rev-vdW-DF2 predicts that adsorbed CH2CHCHCH2 on Al-terminated θ-CuAl2(001) has a ZPE change on adsorption of -0.02 eV, a net adsorbate charge (Bader partitioning of the electron density) of -2.56 e, a work function change upon adsorption at one adsorbate per 1.46 nm² of 0.10 eV and a largest harmonic frequency of the adsorbed species of 2938 cm⁻¹.

HSE06 on r2SCAN geometries predicts that an O atom (bonded to 1 In and 2 Ga; 2.78 Å from the defect) at an O vacancy (charge +2; the missing O was bonded to 1 In and 2 Ga; nearest metals In at 2.2 Å, Ga at 2.7 Å, Ga at 2.8 Å, In at 3.3 Å and Ga at 3.5 Å) in amorphous mixed oxide of indium, gallium and zinc in the atomic proportions 1:4:1 (remark: such values missed their lab check; a learned potential made the glass) has a C_Q(¹⁷O) of -4.83 MHz.

r2SCAN gives the v_{C}–H_{i} complex in 4H-SiC (4H polytype, charge 0, Cs symmetry, atom: the defect's H, with 2 Si as neighbours) a Si-H-Si angle of 162 °.

scalar-relativistic MP2 gives the Mo–Ru pair (neutral atoms, isolated) (pair energy minus the sum of the isolated-atom energies, lowest state found) (remark: not checked against measurements; less sure, as one determinant describes the pair poorly; far from CCSD(T), as second order isn't enough) a pair potential V(r) at r = 1.4 Å of 15.43 eV, a pair potential V(r) at r = 1.5 Å of 5.094 eV, a pair potential V(r) at r = 1.6 Å of -0.761 eV and a pair potential V(r) at r = 1.8 Å of -5.950 eV.

HSE06+rVV10 on r2SCAN+rVV10 geometries gives one W atom on free-standing pristine monolayer InSe (remark: not checked against measurements; a trap on the path costs more to leave) a barrier to cross the sheet from its landing position of 0.11 eV.

transition-state theory on optB88-vdW//r2SCAN+rVV10 (no better than guessing on published processes) gives the initial uptake of MoO2Br2 with no inhibitor on TiN(111) bearing a full monolayer of O on the next N sites, one third of them capped with H, vs. amorphous SiO2 at 4.1 OH/nm² (partial pressure of the precursor: 10 Pa) (remark: r2SCAN+rVV10 missed its lab check on sticking probabilities; first steps on ideal surfaces, not a film's selectivity; one patch of a glass that a learned potential made; the limits are for a further step that takes 1 s or no time; the slab has a lower form; this approach missed its lab check on selectivity; uptake on oxidised TiN may be too low) a lower-bound log₁₀ uptake-rate ratio, oxidised TiN/SiO2, at 250 °C of 0.1, a lower-bound log₁₀ uptake-rate ratio, oxidised TiN/SiO2, at 400 °C of 0.1, a lower-bound log₁₀ uptake-rate ratio, oxidised TiN/SiO2, at 550 °C of 0.1, a log10(r_ox-TiN/r_SiO2) upper bound (250 °C) of 5.2, a log10(r_ox-TiN/r_SiO2) upper bound (400 °C) of 5.1 and a log10(r_ox-TiN/r_SiO2) upper bound (550 °C) of 5.1.

DD-r2SCAN gives a Si_{i} center in β-Si3N4 (net magnetization 1 μB (q = -3), 0 μB (q = -4), metastable geometry for q = -4) (remark: an unsure charge correction) a ΔQ (-3/-4) of 0.94 amu^½ Å and a largest atom displacement on changing charge state, -3/-4 of 0.06 Å.

r2SCAN+rVV10 gives a surface Co atom (bonded to H and 9 Co, and to S of the adsorbate; 0.1 Å above the adsorbate-free surface's top heavy atom) beside reacted PhSH (split into C6H5S (on Co) and H (on Co)) on pristine cobalt (0001) substrate (adsorbed at an areal density of 1.19/nm²) (remark: other products may be lower) a d_Co-H of 1.74 Å, a d_min(Co–Co) of 2.41 Å, a longest Co–Co bond of 2.53 Å and a Co–S bond length to the adsorbate of 2.31 Å.

ωB97M-V//ωB97X-D3(BJ) predicts that gaseous HfEtCl2⁺ (rearranged, cation of: dichloro(ethyl)hafnium) has a ground-state spin multiplicity (2S + 1) of 1.

HSE06 gives a Cl_{i} center in 1T-HfS2 in P-3m1, trigonal (remark: the guest may have taken a host atom's site) a d_min(Cl–Hf), q = +1 of 2.61 Å.

r2SCAN+rVV10 predicts that a C atom (in C2H6HfO2; bonded to 3 H and O; C-O 1.40 Å) of the adsorbed product of the step O-H* + O-Hf(OMe)3* → (O)2Hf(OMe)2* + MeOH (earlier: Hf(OMe)4 monomer binds at O-H and loses OMe as MeOH) on hydroxylated monoclinic HfO2(-111), with 2.3 terminal OH and 2.3 bridging OH per nm² (coverage 0.76 per nm²) (remark: the product may have lower forms) has a d_C-H of 1.09 Å and a height relative to the topmost heavy atom of the surface before adsorption of 3.6 Å.

rev-vdW-DF2 gives the CCC/Ir(111) adsorption system (remark: this method missed its lab check) a formation energy referenced to gas-phase CH4 and H2 of 5.52 eV.

PBEsol ΔSCF on r2SCAN+rVV10 geometries predicts that an F atom (in CHF2; bonded to C; one of 2 alike) of reacted CF2 (turned into CHF2 (with H from the slab, on C)) on α-cristobalite SiO2 (101) with a trimethylsiloxy grafting density of 2.4 nm⁻² and a surface OH density of 2.4 nm⁻² (adsorbed at an areal density of 0.61/nm²) (remark: its lab check passed, but had no case like this; one of several forms of this termination; other products may be lower) has a F 1s core ionization energy (relative to the vacuum level of the surface with no adsorbate, calibrated using one experimental peak) of 692.14 eV.

r2SCAN+rVV10 gives B-substituted wurtzite Al0.75Sc0.25N (12.5% cation-site substitution) (no applied stress, one SQS realization with cell contents Al30Sc12B6N48) an open-circuit longitudinal sound velocity along the c axis of 9.33 km s⁻¹.

LDA gives Y-substituted wurtzite Al0.75Sc0.25N (8.33% cation-site substitution) ((0001) film, biaxial strain ε = -1%, one quasi-random cation arrangement in an Al32Sc12Y4N48 cell) (remark: not checked against measurements) an a lattice parameter of 3.233 Å and a c-axis lattice parameter of 5.025 Å.

LDA on rescaled PBEsol geometries predicts that the step along [010] on the Al-terminated (100) surface of cubic NiAl in Pm-3m, cubic (unreconstructed single-layer step, vicinal (201) surface, terrace width 5.7 Å, second most stable edge termination in PBEsol at mid-range chemical potentials, lowest-coordinated atom Al (CN 6), 0.5 excess Al atoms per period relative to bulk and terraces) (remark: such dipoles came out smaller than the few measured ones) has a dipole moment per step-edge period μ_step (positive for a work function decrease) of -0.191 D.

CCSD(T)//ωB97X-D3(BJ) predicts that the gas-phase electron-impact dissociative ionization GaClBr + e⁻ → Cl⁺ + GaBr + 2e⁻ (remark: not checked against measurements) has a thermochemical threshold E_th(0 K) of 14.92 eV.

HSE06 (partly with r2SCAN force constants) + T-matrix and Boltzmann transport predicts that a Gd_{C} center in diamond (C) (defects of charge -1, ignoring scattering from mobile carriers) (remark: the same calculation in r2SCAN missed its lab check on dopants that give free carriers; from a small supercell, whose images affect the defect strongly) has a threshold defect concentration (10% decrease in lattice thermal conductivity κ_lat, 300 K) of 5.1e+17 cm^-3 and a threshold defect concentration (50% decrease in lattice thermal conductivity κ_lat, 300 K) of 1.3e+19 cm^-3.

r2SCAN ΔSCF on r2SCAN+rVV10 geometries gives a surface O atom (bonded to H and 5 Mg; donating an H bond to Br; 0.1 Å above the adsorbate-free surface's top heavy atom) beside reacted HBr (split into Br (on Mg) and H (on O)) on bare MgO (100) substrate (adsorbed at an areal density of 0.71/nm²) (remark: its lab check passed, but had no case like this; other products may be lower) an O 1s core ionization energy (relative to the vacuum level of the surface with no adsorbate, calibrated using one experimental peak) of 535.99 eV, a binding energy offset of the oxygen 1s photoemission peak from the substrate's own peak of 2.12 eV, an O 1s BE shift from the substrate line (initial-state part only) of 1.80 eV and a final-state component of the O 1s CLS (referenced to the substrate line) of 0.32 eV.

harmonic transition-state theory on r2SCAN+rVV10//rev-vdW-DF2 gives the reaction Al(CH3CH(CH2)CH3)3Br* → Al(CH3CH(CH2)CH3)2Br* + CH3CH(CH2)CH3* on Al-terminated γ-TiAl(110) (remark: the same calculation in rev-vdW-DF2 missed its lab check on barriers; no saddle was found on the path; the slab's lower magnetic state isn't used) a log10 k_fwd (s⁻¹) at 200 °C of 7.6, a log10 k_fwd (s⁻¹) at 300 °C of 8.8, a log10 k_fwd (s⁻¹) at 400 °C of 9.6 and a log10(k_rev/s⁻¹) at 300 °C, per site at unit coverages of 5.5.

HSE06 + Boltzmann transport with a constant mean free path predicts that NbNiAs2 in Pnma (r2SCAN structure, axes b < a < c) (remark: the same calculation in r2SCAN missed its lab check) has a Hall carrier concentration n_H at 295 K (from the magnitude of the mean R_H) of 1.62 ×10²² cm⁻³ and a Hall mobility at 295 K normalized to a 1 nm mean free path of 1.50 cm²/(V s).

rev-vdW-DF2//r2SCAN+rVV10 gives the etch step *ReCl3 + *Cl → ReCl4(g) (the Re is an adatom, and takes Cl from the terrace) on Re(0001) with 1.0 Cl/nm² on the terrace (in-plane supercell area: 1.05 nm2) (remark: not checked against measurements; the open-shell product is less sure) a reaction energy including product desorption of 5.71 eV and an energy to desorb the gaseous product of 5.18 eV.

ωB97M-V//ωB97X-D3(BJ) gives the InH3⁺ (weakly bound cluster of fragments) + NH3 + 2e⁻ product channel of electron collisions with InH3(NH3) in the gas phase (remark: not checked against measurements) a thermochemical threshold E_th(0 K) of 10.36 eV.

LAK on r2SCAN geometries predicts that an O atom (bonded to 3 In; 3.39 Å from the defect) at interstitial H (charge -1; as H on metal; nearest metals In at 1.9 Å, In at 2.0 Å, Ga at 3.0 Å, In at 3.1 Å and In at 3.4 Å) in amorphous InGaO_x (In/Ga = 3/1) (remark: such values missed their lab check; a learned potential made the glass; usually not the lowest form at this charge; includes a lasting rearrangement of the glass) has a C_Q(¹⁷O) of 4.34 MHz.